A sheet of Ti3WTe6S2 was studied in r2SCAN (remark: doubtful: it includes the strain energy of another functional's geometry), where its mixing enthalpy ΔH<sub>mix</sub> with respect to W<sub>2</sub>Te<sub>3</sub>S and Ti<sub>2</sub>Te<sub>3</sub>S in the same 2D structure equals 22.97 meV atom⁻¹.